delafossite ScCuO2 (space group R-3m), at 4.5 GPa by DFT-PBEsol => ΔV/V -2.971 %
gallium aluminum nitride (Ga2AlN3) (space group P3m1), at 4 GPa by DFT-PBEsol => ΔV/V -1.961 %